DFT results

Formula, Space group, Method, Mean distance from the Mo site to its 9 nearest neighbours [Å]
Mo3Si3C5, Cm, DFT (PBEsol), 2.443